crystal; system; method; remark; result
α-cristobalite SiO2(101) surface with 4.9 single silanol groups per nm²; "band of the rock of CH3 bonded to N (mixed with the bend of OH bonded to Si; umbrella of CH3 bonded to Si; the highest in wavenumber of 4 such; one mode per cell) at the reacting site after the step O-H* + SiMe2(NMe2)2 → O-SiMe2(NMe2)* + HNMe2, computational cell 1.6 nm² in area"; r2SCAN+rVV10; "such values missed their lab check in r2SCAN+rVV10; the product may have lower forms"; harmonic vibrational frequency 1284 cm⁻¹
Si(100)-(2×1):H,OH (one of each per dimer, OH at the same end of every dimer in a row); "band of the Si-O stretch of O bonded to Hf and Si (mixed with the Hf-O stretch of O bonded to Hf and Si; one mode per cell) at the reacting site after the step O-H* + Hf(NEtMe)4 → O-Hf(NEtMe)3* + HNEtMe, computational cell 1.2 nm² in area"; r2SCAN+rVV10; the product may have lower forms; "harmonic vibrational frequency 965 cm⁻¹; harmonic vibrational frequency upon H-to-D isotopic substitution 967 cm⁻¹"
a-Si3N4 with 4.3 NH2 sites/nm² and 4.3 NH sites/nm²; "band of the antisymmetric N-H stretch of NH2 bonded to Si (the higher in wavenumber of 2 such; one mode per cell), computational cell 1.2 nm² in area"; PBEsol; "such values missed their lab check in r2SCAN+rVV10; one small patch, and a learned potential made the glass"; harmonic vibrational frequency 3508 cm⁻¹